At the DFT-r2SCAN level, BaGa2S2Se2 (Cccm, orthorhombic) shows a D_calc of 4.255 g cm⁻³, an average nearest-neighbor distance of 2.469 Å, a unit cell dimension a of 6.179 Å, a lattice parameter b of 11.28 Å, a lattice parameter c of 11.17 Å and an average distance from the Ga site to its 4 nearest neighbors of 2.360 Å.

According to DFT-r2SCAN, Cl6Cs2IrNa (Fm-3m, cubic) (+0.8% uniaxial strain along [110]) has a D_calc of 4.184 g cm⁻³, an average nearest-neighbor distance of 2.666 Å, a shortest center-to-vertex distance in the Cs coordination polyhedron of 3.644 Å, a maximum first-shell bond length around cesium of 3.681 Å and a mean transverse strain ε_trans of -0.208 %.

According to DFT-r2SCAN, AlCuNiTa (F-43m, cubic) has a D_calc of 10.21 g cm⁻³, an average nearest-neighbor distance of 2.594 Å, a unit cell dimension a of 5.990 Å and an average distance from the Ta site to its 8 nearest neighbors of 2.594 Å.

According to DFT-r2SCAN, YHf2B6 (P6/mmm) has a D_calc of 8.918 g cm⁻³, an average nearest-neighbor distance of 2.049 Å, a unit cell dimension a of 5.526 Å, a lattice parameter c of 3.596 Å and an average distance from the Y site to its 12 nearest neighbors of 2.594 Å.

At the DFT-HSE06 level, CdHfO3 (R3c) shows a D_calc of 8.806 g cm⁻³, an average nearest-neighbor distance of 2.089 Å, a unit cell dimension a of 5.539 Å and an average distance between Hf and its 6 nearest neighbours of 2.096 Å.

At the DFT-PBEsol level, As5BaCa8P (P1, triclinic) shows a D_calc of 3.331 g cm⁻³, an average nearest-neighbor distance of 2.905 Å, a unit cell dimension a of 8.246 Å, a lattice parameter b of 8.263 Å, a lattice parameter c of 8.700 Å and an average distance between As and its 7 nearest neighbours of 3.062 Å.

At the DFT-r2SCAN level, B4TiV (P6/mmm, hexagonal) (1 + 1 superlattice) shows a D_calc of 4.841 g cm⁻³, an average nearest-neighbor distance of 1.934 Å, a unit cell dimension a of 3.004 Å, a lattice parameter c of 6.235 Å, an average distance between Ti and its 12 nearest neighbours of 2.360 Å and an average distance between V and its 12 nearest neighbours of 2.304 Å.

At the DFT-r2SCAN level, AuPt2Zn (Pmm2, orthorhombic) shows a D_calc of 17.56 g cm⁻³, an average nearest-neighbor distance of 2.721 Å, a unit cell dimension a of 2.795 Å, a lattice parameter b of 3.830 Å, a lattice parameter c of 5.765 Å and an average distance from the Au site to its 12 nearest neighbors of 2.820 Å.